Simulation summary

## AlAu<sub>3</sub>Pd<sub>4</sub> (No. 139), neutral gold vacancy (next to 4 Au and 8 Pd), calculated in a cell of 32 atoms
HSE06 results
density of states N(E) averaged over approximately E<sub>F</sub> ± 0.4 eV: 0.201 states/eV per atom